DFT results

r²SCAN+D3(BJ) gives As8SeS5Te6 (Pm) a mean bond length between the As site and its 6 nearest neighbours of 2.774 Å.
r²SCAN predicts that monoclinic La8As2Te4SeS (C2/m) has a mean bond length between the As site and its 6 nearest neighbours of 3.024 Å.
r²SCAN predicts that In3Al2As5 (C2/m) has a mean bond length between the As site and its 6 nearest neighbours of 2.767 Å.
r²SCAN predicts that monoclinic ScGaAl2As4 (C2/m) has a mean bond length between the As site and its 6 nearest neighbours of 2.675 Å.
HSE predicts that monoclinic Na3Mn2AsO6 (C2/m) has a mean bond length between the As site and its 6 nearest neighbours of 1.871 Å.
r²SCAN gives monoclinic Ca2RuAsO6 (C2/m) a mean bond length between the As site and its 6 nearest neighbours of 1.852 Å.